Calculated properties

Crystal  Case  Functional  Remark  Result
an O vacancy with added F near the interface of Si4O5N2 on Si(001)  4.7 Å into the amorphous Si4O5N2 from interface 1  r2SCAN meta-GGA  one site in one model; one charge is only metastable; its depth differs with its charge; the same calculation in HSE06 missed its lab check  transition level above valence band of Si (0/-1) 1.27 eV
an O vacancy with added 2 F near the interface of SiO2 on Si(001) (model 3)  0.3 Å into the Si from interface 1  TASK  one site in one model; one charge is only metastable; includes a wider rearrangement of the stack; the same calculation in HSE06 missed its lab check  transition level above valence band of Si (+2/0) -1.06 eV; transition level above valence band of Si (+1/0) -1.57 eV